At the DFT-PBEsol level, As substituting for Ge in VCoGe (F-43m) (1 in 8) (remark: doubtful) shows a net spin moment of the cell of 0.126 μB and a largest spin moment on one atom of 0.024 μB.